Simulation summary

crystal & theory & remark & result \\
\hline
SiF$_2$I$_2$* → SiF$_2$I* + I* on the Si-terminated tetragonal WSi$_2$(112) surface & harmonic transition-state theory on rev-vdW-DF2 & this method missed its lab check on barriers & log10 of the forward rate constant in s⁻¹ (200 °C) 10.6; log10 of the forward rate constant in s⁻¹ (300 °C) 11.0; log10 of the forward rate constant in s⁻¹ (400 °C) 11.2; log10 of the backward rate constant in s⁻¹ (300 °C, per site at unit coverages) -2.3; log10 of the reaction probability per collision from the gas (300 °C) -1.6 \\
elementary step CCHCHCHCC* + * → CCHCHCHC* + C* on Rh(211) & harmonic transition-state theory on r2SCAN+rVV10//rev-vdW-DF2 & the same calculation in rev-vdW-DF2 missed its lab check on barriers; the slab's lower magnetic state isn't used & log10 of the forward rate constant in s⁻¹ (200 °C) 0.1; log10 of the forward rate constant in s⁻¹ (300 °C) 2.5; log10 of the forward rate constant in s⁻¹ (400 °C) 4.1; log10 of the backward rate constant in s⁻¹ (300 °C, per site at unit coverages) -4.6 \\
the reaction CH3NHCH2CH2* → CH3NHCH2CH* + H* on Ni(111) & harmonic transition-state theory on optB88-vdW//rev-vdW-DF2 & the same calculation in rev-vdW-DF2 missed its lab check on barriers & log10 of the forward rate constant in s⁻¹ (200 °C) 8.0; log10 of the forward rate constant in s⁻¹ (300 °C) 8.9; log10 of the forward rate constant in s⁻¹ (400 °C) 9.5; log10 of the backward rate constant in s⁻¹ (300 °C, per site at unit coverages) 7.6 \\
surface reaction CH$_2$C* + O* ⟶ CHC* + OH* on the Co(0001) slab & harmonic transition-state theory on optB88-vdW//rev-vdW-DF2 & the same calculation in rev-vdW-DF2 missed its lab check on barriers & log10 of the forward rate constant in s⁻¹ (200 °C, per site at unit coverages) -1.1; log10 of the forward rate constant in s⁻¹ (300 °C, per site at unit coverages) 1.4; log10 of the forward rate constant in s⁻¹ (400 °C, per site at unit coverages) 3.2; log10 of the backward rate constant in s⁻¹ (300 °C, per site at unit coverages) 2.7 \\